According to ωB97M-V/SMD//B3LYP-D4, hydrolysis by water of the Si-Si bond of SiH3-SiH3 in aqueous solution (cluster model of silicon) (1 further explicit water, in pure water, direct path with no adduct) (remark: this method missed its lab check) has a free energy of the pre-reaction complex with respect to the isolated reactants at 25 °C of 19.9 kJ/mol, a Gibbs energy of the transition state relative to the separated reactants (Si-O forming, Si-Si breaking and H transfer, 25 °C) of 154.2 kJ/mol and a relative Gibbs energy of the post-reaction complex (25 °C, separated reactants as zero) of -59.0 kJ/mol.

At the PBE0-D3(BJ)/SMD//B3LYP-D4 level, the breaking of the W-O bond in a cluster model of WO3, WO2(OH)-OWO2OH, on reaction with H3PO4 in the aqueous phase (no explicit water beyond the model, etchant concentration 1 mol·L⁻¹, initial binding of the new group at the metal) (remark: this method missed its lab check; includes the metal's uptake of water; the metal may hold too few waters; forms with a further bridge, which can be much lower, were left out) shows a free energy of the pre-reaction complex with respect to the isolated reactants at 25 °C of -17.0 kJ/mol, an activation free energy from the separated reactants to the first transition state (W–O bond formation) at 25 °C of -4.7 kJ/mol, a Gibbs free energy of the first intermediate (bond intact, new non-water ligand on the metal) relative to the separated reactants at 25 °C of -21.5 kJ/mol, a ΔG_TS2 relative to the free reactants (W-O bond forming, T = 25 °C) of -2.2 kJ/mol, a ΔG(separated reactants → Int2) at 25 °C, with the bond still intact and a new ligand other than water on the metal of -10.5 kJ/mol and a relative Gibbs energy of the post-reaction complex (25 °C, separated reactants as zero) of 3.0 kJ/mol.